First-principles data

[LAK ΔSCF on r2SCAN geometries] amorphous ternary oxide containing gallium and zinc in a mole ratio of 5 to 1, O atom (neighbours Ga at 1.83 Å (which has 4 O), Ga at 1.88 Å (4 O), Ga at 1.99 Å (6 O); 2.36 Å from the defect) at interstitial H (charge -1; as H on metal; nearest metals Zn at 1.6 Å, Ga at 1.7 Å, Ga at 3.0 Å, Ga at 3.1 Å and Ga at 3.6 Å) (remark: not checked against measurements; a learned potential made the glass; usually not the lowest form at this charge; without the cell's charged background, about 0.2 eV higher per unit of positive charge): core-level O 1s binding-energy shift (relative to its element's mean in the defect-free film) = -0.44 eV
[LAK on r2SCAN geometries] amorphous ternary oxide containing indium and zinc in a mole ratio of 5 to 1, In atom (bonded to 6 O; 2.78 Å from the defect) at interstitial H (charge -1; as a hydroxyl; nearest metals Zn at 2.5 Å, Zn at 2.7 Å, In at 2.8 Å, In at 2.8 Å and In at 2.9 Å) (remark: such values missed their lab check, which had only other elements; a learned potential made the glass; it may ionize in a larger cell; metals trap two of the electrons, and in HSE06 such forms are almost never as stable as charge +1; the sign means little, as η is near 1): quadrupole coupling C_Q of ¹¹⁵In = -190 MHz
[r2SCAN meta-GGA] α-quartz SiO2, B-K pair (B_Si–K_i), in the q = 0 charge state (remark: such values missed their lab check): initial-state O 1s binding-energy shift from the perfect crystal (one atom 3.0 Å from the defect's centre) = 0.31 eV, initial-state O 1s binding-energy shift from the perfect crystal (one atom 3.2 Å from the defect's centre) = 0.44 eV, initial-state Si 2p binding-energy shift from the perfect crystal (one atom 3.3 Å from the defect's centre) = -0.31 eV, initial-state O 1s binding-energy shift from the perfect crystal (one atom 3.3 Å from the defect's centre) = 0.48 eV, initial-state O 1s binding-energy shift from the perfect crystal (one atom 3.7 Å from the defect's centre) = 0.58 eV, initial-state Si 2p binding-energy shift from the perfect crystal (one atom 3.9 Å from the defect's centre) = -0.50 eV
[rev-vdW-DF2] SiHF2* → SiF2* + H* on Si-terminated HfSi(210) (b < c < a) (remark: this method missed its lab check): activation barrier from the adsorbed reactant = 0.27 eV